When ordered W0.5Mo0.5S2 (space group Cm) (biaxial ε_∥ = -2.4%, (100) plane) is calculated with GGA-PBE, the calculated direct band gap is 1.392 eV. Experimentally, unstrained W0.5Mo0.5S2 (alloy, P63/mmc) has a smallest direct gap of 1.86 eV (300 K, A exciton transition energy, exciton binding not added). When Ge5Si3 (space group P3m1) (at 6 GPa) is calculated with r²SCAN, the calculated direct band gap is 0.742 eV.